Relaxed structures from a DFT study of N on P's site at the In core of the 90° Shockley partial in InP (F-43m)

They can include metastable forms and reference structures, such as a clean host or a free molecule. Learned potentials proposed many of the starting structures, and made any amorphous part.

The defect in the dipole's cell (In288NP287, charge -2), relaxed in r2SCAN:
576
Lattice="20.4103 -20.5032 0.021 22.9027 20.5032 -0.0398 0 0 16.707" pbc="T T T"
P 21.238 -17.518 0.038
In 23.632 -16.659 0.03
P 16.281 -14.091 0.032
P 23.518 -14.099 0.015
In 18.698 -13.238 0.025
P 11.416 -10.671 0.036
P 18.672 -10.671 0.013
In 13.84 -9.801 0.012
In 21.088 -9.824 0.006
In 30.69 -6.456 -0.001
In 8.951 -6.37 0.027
P 37.67 -3.884 0.023
P 8.855 -3.813 0.027
In 3.971 -2.985 0.03
P 39.743 -0.437 -0.002
P 36.883 2.937 0.024
N 14.972 3.159 -0.007
In 17.052 3.81 -0.007
In 39.291 3.844 0.011
P 17.386 6.37 -0.003
P 24.589 6.418 -0.015
P 31.884 6.352 0.03
In 19.78 7.246 -0.013
In 34.311 7.241 0.013
In 27.016 7.258 -0.009
P 19.816 9.808 -0.002
P 27.049 9.821 -0.005
In 15.044 10.655 0.016
In 22.215 10.677 -0.008
In 29.471 10.678 0.01
P 22.176 13.236 -0.002
P 29.44 13.243 -0.004
In 17.379 14.077 0.002
In 24.581 14.095 -0.007
P 24.465 16.652 -0.008
In 19.625 17.514 0
P 3.578 -0.443 0.097
In 1.159 0.431 0.054
In 8.232 0.407 0.05
In 31.885 3.763 0.077
P 15 13.197 0.062
In 33.12 -3.054 0.192
In 14.574 0.934 0.166
P 33.818 -0.642 0.716
In 12.085 0.67 1.452
In 13.92 3.881 1.816
P 12.758 -3.717 1.93
P 35.974 -0.519 1.938
In 12.672 -6.296 2.037
In 15.269 -2.866 2.029
P 29.977 -0.502 1.957
P 15.873 -0.363 2.038
P 22.936 -0.427 2.04
In 25.382 0.44 1.961
P 18.405 2.986 2.024
P 25.693 2.99 2.04
P 11.496 3.11 1.985
In 28.161 3.808 2.045
In 6.776 3.897 2.045
In 20.817 3.857 2.038
P 13.877 6.426 2.032
In 9.075 7.287 2.024
P 17.632 -17.509 2.132
In 20.038 -16.652 2.126
P 19.916 -14.093 2.111
P 27.094 -14.06 2.071
In 15.026 -13.274 2.121
In 22.322 -13.244 2.102
P 15.034 -10.687 2.107
P 22.285 -10.685 2.092
P 29.455 -10.677 2.069
In 31.868 -9.893 2.08
In 10.214 -9.767 2.127
In 17.458 -9.819 2.104
In 24.685 -9.824 2.087
P 31.851 -7.361 2.072
P 24.713 -7.27 2.079
P 10.232 -7.177 2.113
P 17.51 -7.247 2.1
In 19.939 -6.402 2.089
In 27.115 -6.425 2.07
P 27.207 -3.87 2.052
P 5.231 -3.821 2.129
P 20.091 -3.841 2.088
In 22.517 -2.967 2.064
In 29.607 -3.044 2.051
In 36.505 -3.009 2.122
In 18.263 0.427 2.099
In 40.867 0.438 2.103
P 4.415 2.977 2.093
In 35.562 3.686 2.117
P 35.508 6.303 2.091
P 20.982 6.411 2.075
P 28.24 6.382 2.069
In 30.679 7.229 2.123
In 16.252 7.289 2.074
In 23.388 7.275 2.073
P 16.246 9.826 2.098
P 23.427 9.834 2.082
P 30.704 9.816 2.098
In 18.634 10.686 2.086
In 25.84 10.692 2.083
P 18.578 13.235 2.093
P 25.811 13.253 2.086
In 20.966 14.097 2.086
In 28.227 14.122 2.089
P 20.838 16.648 2.084
In 23.224 17.513 2.076
P 22.873 20.061 2.081
In 34.226 -6.492 2.194
In 7.652 -2.918 2.155
In 4.817 0.431 2.159
P 33.034 2.862 2.214
P 34.163 -3.965 2.315
P 7.271 -0.376 2.264
In 32.325 0.369 2.495
P 12.35 -0.403 3.823
In 28.807 0.42 4.006
P 14.919 2.992 4.038
P 30.638 -4.075 4.12
In 26.078 -2.988 4.138
In 11.649 -2.867 4.08
P 26.417 -0.441 4.109
In 37.204 0.401 4.057
P 22.035 2.999 4.124
P 7.926 3.108 4.141
In 24.471 3.853 4.124
In 10.317 3.959 4.098
P 10.272 6.493 4.115
In 12.686 7.249 4.13
P 12.659 9.795 4.148
P 21.242 -17.517 4.213
In 23.641 -16.663 4.204
P 16.284 -14.099 4.204
P 23.516 -14.107 4.191
In 25.91 -13.252 4.178
In 18.699 -13.243 4.198
P 11.419 -10.682 4.206
P 18.675 -10.679 4.187
P 25.857 -10.701 4.174
In 28.255 -9.872 4.163
In 13.832 -9.768 4.184
In 21.09 -9.83 4.181
P 21.133 -7.271 4.173
P 28.246 -7.333 4.16
P 13.858 -7.179 4.158
In 30.662 -6.592 4.163
In 23.539 -6.404 4.165
In 16.301 -6.338 4.175
In 9.032 -6.238 4.204
P 37.692 -3.868 4.209
P 16.413 -3.765 4.165
P 23.671 -3.848 4.153
P 9.075 -3.63 4.21
In 3.942 -2.99 4.206
In 18.889 -2.959 4.166
P 3.562 -0.444 4.198
P 19.349 -0.429 4.221
P 39.688 -0.431 4.176
In 1.151 0.431 4.193
In 14.745 0.424 4.169
In 21.776 0.445 4.153
P 29.347 2.94 4.158
P 36.873 2.964 4.198
In 17.305 3.836 4.152
In 39.292 3.838 4.175
P 31.877 6.341 4.23
P 17.406 6.398 4.165
P 24.604 6.416 4.151
In 34.311 7.226 4.178
In 19.795 7.266 4.166
In 27.031 7.271 4.153
P 19.822 9.822 4.173
P 27.077 9.843 4.164
In 15.052 10.636 4.194
In 22.219 10.686 4.172
In 29.501 10.726 4.178
P 15.023 13.17 4.234
P 22.171 13.241 4.176
P 29.511 13.31 4.17
In 17.386 14.087 4.186
In 24.573 14.096 4.171
P 24.443 16.65 4.169
In 19.644 17.532 4.175
In 31.859 3.75 4.296
In 32.936 -3.12 4.399
In 8.386 0.586 4.392
P 32.24 -0.631 4.982
In 10.877 0.592 5.637
P 30.182 -0.65 5.882
P 27.181 -3.899 6.234
P 20.09 -3.844 6.246
In 29.584 -3.141 6.196
In 22.513 -2.972 6.241
P 36.152 -0.452 6.205
P 22.926 -0.432 6.242
In 25.332 0.461 6.222
P 11.452 3.041 6.173
P 18.474 2.986 6.246
P 25.664 3.007 6.226
In 20.879 3.85 6.234
In 28.119 3.848 6.218
In 13.837 3.864 6.181
P 13.85 6.416 6.227
P 20.995 6.411 6.249
In 9.083 7.279 6.221
In 23.401 7.27 6.242
P 17.622 -17.509 6.31
In 20.033 -16.657 6.303
P 19.911 -14.095 6.291
P 27.1 -14.07 6.276
In 22.319 -13.25 6.282
In 15.068 -13.228 6.291
P 15.05 -10.654 6.27
P 22.279 -10.69 6.273
P 29.46 -10.682 6.252
In 31.872 -9.892 6.263
In 10.217 -9.772 6.293
In 17.472 -9.803 6.27
In 24.68 -9.831 6.26
P 31.851 -7.354 6.27
P 24.702 -7.277 6.256
P 10.231 -7.181 6.289
P 17.516 -7.238 6.252
In 27.108 -6.452 6.251
In 34.237 -6.504 6.336
In 19.944 -6.4 6.258
In 12.668 -6.293 6.268
P 5.212 -3.845 6.281
P 12.74 -3.705 6.265
In 36.494 -2.995 6.286
In 7.621 -2.92 6.276
In 15.243 -2.897 6.293
P 7.016 -0.429 6.325
In 4.647 0.426 6.319
In 18.118 0.44 6.298
In 40.882 0.439 6.253
P 4.412 2.985 6.274
In 35.646 3.83 6.301
In 6.79 3.883 6.258
P 28.228 6.411 6.251
P 35.554 6.401 6.274
In 16.24 7.263 6.256
In 30.667 7.253 6.296
P 16.243 9.81 6.281
P 23.432 9.83 6.255
P 30.7 9.833 6.272
In 18.63 10.68 6.262
In 25.845 10.681 6.254
P 18.582 13.23 6.271
P 25.805 13.241 6.255
In 20.968 14.104 6.265
In 28.219 14.104 6.252
P 20.842 16.657 6.266
In 23.229 17.525 6.262
P 22.911 20.077 6.261
P 34.178 -3.972 6.42
P 15.658 -0.36 6.402
P 33.214 2.937 6.387
In 33.778 0.429 6.731
P 10.6 -0.431 8.018
In 29.128 0.422 8.121
P 26.622 -0.43 8.224
P 25.877 -10.663 8.348
In 28.283 -9.835 8.342
P 28.29 -7.287 8.34
P 13.888 -7.225 8.333
In 23.539 -6.396 8.344
P 30.74 -3.919 8.321
P 16.472 -3.829 8.344
P 23.68 -3.834 8.332
In 18.919 -2.98 8.343
In 26.092 -2.958 8.314
In 11.274 -2.901 8.263
P 19.355 -0.447 8.335
In 21.756 0.449 8.316
In 37.311 0.372 8.319
P 7.959 2.982 8.334
P 22.057 2.998 8.331
P 29.383 2.97 8.281
P 14.993 3.123 8.333
In 10.319 3.893 8.281
In 17.369 3.913 8.34
In 24.48 3.866 8.323
P 10.27 6.438 8.302
P 24.595 6.422 8.339
P 17.442 6.455 8.348
In 12.671 7.247 8.32
In 19.831 7.299 8.34
In 27.02 7.261 8.345
P 12.659 9.786 8.327
P 27.053 9.824 8.349
In 22.237 10.7 8.345
P 29.442 13.245 8.349
In 24.59 14.106 8.347
P 24.47 16.661 8.345
P 21.248 -17.515 8.392
In 23.646 -16.659 8.385
P 16.281 -14.09 8.386
P 23.525 -14.1 8.369
In 18.697 -13.233 8.379
In 25.91 -13.211 8.352
P 11.414 -10.671 8.389
P 18.668 -10.665 8.368
In 13.838 -9.799 8.364
In 21.086 -9.821 8.36
P 21.128 -7.259 8.354
In 30.697 -6.471 8.354
In 8.952 -6.367 8.38
In 16.326 -6.385 8.353
P 37.67 -3.884 8.376
P 8.858 -3.81 8.38
In 3.977 -2.979 8.383
P 39.744 -0.436 8.352
In 1.162 0.433 8.409
In 8.213 0.406 8.396
P 36.882 2.936 8.378
In 31.879 3.764 8.43
In 39.291 3.844 8.365
P 31.881 6.353 8.384
In 34.309 7.241 8.367
P 19.838 9.849 8.351
In 15.046 10.649 8.369
In 29.474 10.68 8.364
P 15.001 13.192 8.416
P 22.186 13.254 8.352
In 17.378 14.076 8.356
In 19.625 17.514 8.354
In 33.12 -3.058 8.546
P 3.583 -0.437 8.454
In 14.549 0.61 8.536
P 33.818 -0.647 9.069
In 12.071 0.59 9.821
P 12.752 -3.716 10.286
P 29.977 -0.504 10.307
P 35.975 -0.521 10.292
In 25.381 0.444 10.316
P 27.103 -14.063 10.428
P 22.285 -10.685 10.444
P 29.463 -10.69 10.428
In 31.879 -9.915 10.443
In 24.685 -9.825 10.438
P 31.857 -7.378 10.429
P 24.713 -7.27 10.429
In 19.935 -6.399 10.444
In 27.115 -6.425 10.421
In 12.669 -6.295 10.391
P 27.207 -3.87 10.402
P 20.084 -3.837 10.445
In 22.511 -2.962 10.419
In 29.608 -3.047 10.4
In 15.273 -2.912 10.415
P 22.933 -0.421 10.397
P 11.445 3.033 10.378
P 18.496 2.991 10.428
P 25.686 2.994 10.406
In 28.156 3.809 10.403
In 6.798 3.894 10.41
In 13.802 3.943 10.441
In 20.888 3.866 10.429
P 35.507 6.303 10.444
P 20.999 6.423 10.432
P 28.239 6.383 10.426
P 13.853 6.474 10.435
In 9.089 7.272 10.392
In 16.254 7.278 10.441
In 23.402 7.284 10.431
P 23.435 9.843 10.437
In 18.633 10.689 10.441
In 25.848 10.697 10.438
P 18.578 13.238 10.448
P 25.815 13.258 10.44
In 20.967 14.1 10.44
In 28.231 14.125 10.443
P 20.839 16.65 10.438
In 23.226 17.514 10.429
P 22.876 20.063 10.436
P 17.634 -17.509 10.484
In 20.04 -16.651 10.477
P 19.917 -14.091 10.462
In 15.024 -13.272 10.474
In 22.324 -13.244 10.454
P 15.032 -10.684 10.46
In 10.213 -9.768 10.481
In 17.455 -9.812 10.46
P 10.23 -7.178 10.467
P 17.504 -7.239 10.463
In 34.227 -6.497 10.548
P 5.235 -3.817 10.482
In 36.506 -3.011 10.476
In 7.657 -2.914 10.51
P 15.906 -0.426 10.459
In 4.826 0.432 10.517
In 18.277 0.435 10.45
In 40.87 0.438 10.457
P 4.431 2.98 10.451
In 35.561 3.686 10.47
In 30.678 7.229 10.478
P 16.247 9.821 10.454
P 30.703 9.815 10.452
P 7.282 -0.371 10.625
P 33.032 2.862 10.565
P 34.164 -3.969 10.668
In 32.326 0.368 10.846
P 12.343 -0.421 12.211
In 11.648 -2.881 12.449
In 28.809 0.418 12.358
In 37.206 0.401 12.409
P 23.516 -14.108 12.543
In 25.91 -13.253 12.529
In 18.699 -13.243 12.549
P 18.675 -10.679 12.54
P 25.857 -10.701 12.524
In 28.255 -9.872 12.512
In 13.831 -9.766 12.539
In 21.089 -9.83 12.532
P 21.133 -7.271 12.525
P 28.247 -7.333 12.509
P 13.857 -7.177 12.514
In 30.663 -6.592 12.512
In 23.539 -6.404 12.515
In 16.3 -6.335 12.55
P 30.639 -4.075 12.471
P 23.672 -3.848 12.503
In 18.886 -2.956 12.528
In 26.079 -2.988 12.489
P 26.419 -0.441 12.462
P 39.69 -0.432 12.528
In 1.156 0.431 12.548
In 14.736 0.424 12.542
In 21.78 0.445 12.516
P 29.348 2.939 12.513
P 22.035 3 12.534
P 36.873 2.963 12.549
P 7.936 3.114 12.522
In 17.3 3.835 12.508
In 39.293 3.838 12.527
In 10.344 3.927 12.509
In 24.471 3.853 12.503
P 17.403 6.397 12.531
P 24.604 6.416 12.513
P 10.28 6.468 12.486
In 34.311 7.226 12.532
In 19.793 7.266 12.518
In 27.031 7.27 12.511
P 12.659 9.79 12.531
P 19.821 9.822 12.527
P 27.076 9.842 12.521
In 15.052 10.632 12.549
In 22.218 10.685 12.525
In 29.501 10.725 12.533
P 22.171 13.241 12.53
P 29.51 13.308 12.525
In 17.386 14.086 12.542
In 24.574 14.096 12.525
P 24.444 16.65 12.522
In 19.646 17.531 12.529
P 21.243 -17.518 12.565
In 23.642 -16.664 12.555
P 16.284 -14.098 12.556
P 11.419 -10.682 12.56
In 9.031 -6.242 12.559
P 37.693 -3.87 12.564
P 16.409 -3.761 12.566
P 9.073 -3.635 12.566
In 3.944 -2.99 12.558
P 3.57 -0.444 12.555
P 19.352 -0.426 12.579
P 14.911 2.994 12.565
In 31.86 3.749 12.649
P 31.878 6.34 12.584
In 12.686 7.242 12.551
P 15.023 13.167 12.589
In 32.937 -3.121 12.751
In 8.4 0.593 12.757
P 32.243 -0.631 13.332
In 10.886 0.594 14.023
P 30.186 -0.648 14.234
In 29.584 -3.138 14.545
P 19.909 -14.097 14.641
P 27.093 -14.066 14.632
In 22.317 -13.251 14.632
In 15.069 -13.228 14.644
P 15.05 -10.655 14.623
P 22.278 -10.691 14.624
P 29.454 -10.678 14.604
In 31.861 -9.873 14.624
In 10.218 -9.772 14.647
In 17.474 -9.808 14.626
In 24.678 -9.83 14.61
P 24.703 -7.277 14.606
P 31.847 -7.339 14.626
P 10.233 -7.181 14.644
P 17.522 -7.245 14.613
In 19.948 -6.402 14.613
In 27.107 -6.45 14.6
In 12.671 -6.294 14.626
P 27.182 -3.898 14.584
P 5.21 -3.848 14.635
P 20.096 -3.847 14.6
P 12.741 -3.707 14.633
In 22.519 -2.977 14.595
In 36.495 -2.994 14.64
In 7.619 -2.924 14.63
P 36.155 -0.452 14.557
P 22.932 -0.438 14.599
In 18.113 0.443 14.648
In 40.883 0.439 14.605
In 25.337 0.457 14.577
P 4.402 2.981 14.63
P 11.529 3.025 14.584
P 25.673 3.002 14.592
In 20.808 3.845 14.624
In 28.125 3.846 14.576
In 6.774 3.887 14.62
P 13.867 6.352 14.634
P 20.977 6.402 14.606
P 28.23 6.409 14.607
P 35.555 6.401 14.628
In 9.075 7.282 14.573
In 16.231 7.263 14.627
In 23.387 7.263 14.6
P 16.24 9.807 14.638
P 23.424 9.823 14.609
P 30.701 9.832 14.627
In 18.628 10.673 14.618
In 25.838 10.676 14.609
P 18.581 13.224 14.626
P 25.801 13.237 14.609
In 20.967 14.1 14.62
In 28.216 14.101 14.606
P 20.842 16.654 14.62
In 23.229 17.522 14.616
P 22.911 20.075 14.612
P 17.62 -17.51 14.662
In 20.031 -16.658 14.653
In 34.236 -6.501 14.689
In 15.229 -2.845 14.686
P 7.031 -0.431 14.687
In 4.657 0.422 14.677
P 33.217 2.937 14.738
P 18.379 2.993 14.652
In 35.648 3.83 14.653
In 30.669 7.253 14.651
P 34.179 -3.97 14.773
P 15.639 -0.286 14.802
In 13.961 3.78 14.829
In 33.781 0.429 15.082
P 10.63 -0.433 16.398
In 29.131 0.42 16.475
In 11.271 -2.909 16.628
P 26.626 -0.435 16.578
P 29.392 2.966 16.635
In 10.3 3.906 16.622
In 25.9 -13.206 16.705
P 25.87 -10.658 16.701
In 28.275 -9.828 16.691
P 21.133 -7.262 16.706
P 28.287 -7.28 16.692
P 13.892 -7.228 16.689
In 16.327 -6.38 16.705
In 23.543 -6.4 16.698
P 30.738 -3.907 16.674
P 16.48 -3.823 16.696
P 23.686 -3.839 16.685
In 18.928 -2.977 16.695
In 26.096 -2.961 16.667
P 19.352 -0.446 16.687
In 21.753 0.44 16.669
In 37.312 0.372 16.672
P 7.951 2.981 16.687
P 22.041 2.99 16.683
In 24.466 3.862 16.676
P 10.267 6.453 16.65
In 12.671 7.269 16.673
P 12.654 9.803 16.68
